DFT results

Formula  Space group  System  Method  Remark  Result
C49 titanium disilicide (100) surface  Cmcm  3.5 Å thick  PBEsol  -  average distance from each atom to its closest neighbor 2.432 Å; height difference between the highest and lowest nuclei in the film 2.372 Å; minimum distance between any two atoms 2.370 Å
NiPt2Co (110) surface  Pmmm  4.4 Å thick  EAM (force field)  doubtful  surface energy γ 2.38 J m⁻²
ZrHf2Si3N8  P1  -  PBEsol  -  crystallographic density Dx 6.611 g/cm^3; average distance from each atom to its closest neighbor 1.804 Å; unit-cell parameter a 5.730 Å; cell parameter along the b axis 5.735 Å; c 5.752 Å; average nearest-neighbor distance around Hf (CN = 4) 2.085 Å
Ti3Ta3Al2C4  P3m1  Hf substituting for Ti (site 2 of 3), 11.1% Hf  PBE  -  unit-cell parameter a 3.107 Å; c 18.85 Å; average distance from the dopant site to its 6 nearest neighbors 2.257 Å; change in cell volume per atom 1.144 %
WMo3S8  Imm2  Bi substitutional on Mo (BiMo) (site 2 of 2), 1 in every 6 substituted  optB88-vdW  doubtful  total spin magnetic moment of the cell 0.001 μ_B; maximum spin magnetic moment on a single atom 0.000 μ_B
GaAl4InN6  Cm  -  PBEsol  -  εs 9.7
Mg6S2Se3Te  P3m1  -  PBE0@PBE  -  computed largest gap near EF 2.928 eV; computed energy of the lowest unoccupied state relative to the highest occupied state 2.928 eV
NaYS2 (sodium yttrium sulfide)  R-3m  (11-20) surface plane, 3.9 Å thick  PBEsol  -  VBM depth below vacuum 5.61 eV